{"compound": "beta-lead fluoride", "method": "r2SCAN, averaged at 300 K, over all directions", "avg. m_h* [m₀]": 4.60}
{"compound": "MgZn4InAlO8", "space_group": "P2_1/c, No. 14", "method": "r2SCAN, averaged at 300 K, over all directions", "avg. m_h* [m₀]": 2.31}
{"compound": "anatase hafnium oxide", "method": "a calculation of effective masses (r2SCAN on HSE06's structure, without spin-orbit coupling)", "avg. m_h* [m₀]": 1.60, "m_h* along the lightest direction [m₀]": 1.37, "effective hole mass m_h* along the direction of largest mass [m₀]": 2.39, "m*_DOS,h [m₀]": 3.37, "vertical energy spacing from the valence band edge to the next band below [eV]": 0.00, "smallest energy separation to the next band among states near the valence band maximum [eV]": 0.00}
{"compound": "Ag2HgGeS4", "space_group": "I-42m", "method": "r2SCAN, averaged at 300 K, over all directions", "avg. m_h* [m₀]": 0.95}
{"compound": "lithium triniobate", "space_group": "P2_1/c, No. 14", "method": "r2SCAN, averaged at 300 K, over all directions", "avg. m_h* [m₀]": 4.91}
{"compound": "MgZn4InGaO8", "space_group": "R3m, No. 160", "method": "r2SCAN, averaged at 300 K, over all directions", "avg. m_h* [m₀]": 2.01}
{"compound": "Ca2InGa2Si3O12F", "space_group": "P21/m", "method": "r2SCAN, averaged at 300 K, over all directions", "avg. m_h* [m₀]": 3.94}
{"compound": "ordered GeSe0.5S0.5", "space_group": "P2_1/m, No. 11", "method": "r2SCAN+D4, without spin-orbit coupling, averaged at 300 K, over all directions", "avg. m_h* [m₀]": 0.88}
{"compound": "Ba2SnO2S2", "space_group": "I4/mmm, No. 139", "method": "r2SCAN+rVV10, averaged at 300 K", "avg. m_h* [m₀]": 1.05}
{"compound": "CdPtTe2Cl2", "space_group": "P-3m1", "method": "r2SCAN+rVV10, without spin-orbit coupling, averaged at 300 K", "avg. m_h* [m₀]": 1.18}
{"compound": "AgAlTeS", "space_group": "Cc", "method": "r2SCAN+rVV10, averaged at 300 K", "avg. m_h* [m₀]": 0.67}
{"compound": "nickel dioxide", "space_group": "Pnma, No. 62", "method": "r2SCAN+U+rVV10, without spin-orbit coupling, averaged at 300 K, over all directions", "avg. m_h* [m₀]": 2.87}
{"compound": "Ba3Hf3Si2O13", "space_group": "P-62m, No. 189", "method": "r2SCAN, averaged at 300 K, over all directions", "avg. m_h* [m₀]": 8.41}
{"compound": "WTeSe", "space_group": "P6_3mc, No. 186", "method": "r2SCAN+rVV10, without spin-orbit coupling, averaged at 300 K, over all directions", "avg. m_h* [m₀]": 0.97}
{"compound": "Sr2CoSbO6", "space_group": "P-1, No. 2", "method": "r2SCAN+U, averaged at 300 K", "avg. m_h* [m₀]": 1.48}
{"compound": "AgBr", "space_group": "P4/nmm", "method": "r2SCAN+rVV10, averaged at 300 K", "avg. m_h* [m₀]": 1.39, "experiment": "AgBr (Fm-3m): hole mass = 1.11 m_e (weighted average)"}
{"compound": "Bi2HfO4S", "space_group": "P4/mmm, No. 123", "method": "r2SCAN+rVV10, averaged at 300 K", "avg. m_h* [m₀]": 0.61}
{"compound": "Ca2InGa2GeSi2O12F", "space_group": "P2_1/m, No. 11", "method": "r2SCAN, averaged at 300 K, over all directions", "avg. m_h* [m₀]": 16.63}
{"compound": "BaCaMgCd6P6", "space_group": "P312, No. 149", "method": "r2SCAN, averaged at 300 K, over all directions", "avg. m_h* [m₀]": 0.45}
{"compound": "Ni2SiO6", "space_group": "P-31m, No. 162", "method": "r2SCAN, without spin-orbit coupling, averaged at 300 K, over all directions", "avg. m_h* [m₀]": 2.27}
{"compound": "BaY4Si3O13", "space_group": "P6_3, No. 173", "method": "r2SCAN, averaged at 300 K, over all directions", "avg. m_h* [m₀]": 6.35}
{"compound": "In2TeS4", "space_group": "I4/m, No. 87", "method": "r2SCAN+rVV10, averaged at 300 K", "avg. m_h* [m₀]": 2.40}
{"compound": "indium(III) selenide", "space_group": "Cm, No. 8", "method": "r2SCAN, without spin-orbit coupling, averaged at 300 K, over all directions", "avg. m_h* [m₀]": 1.25}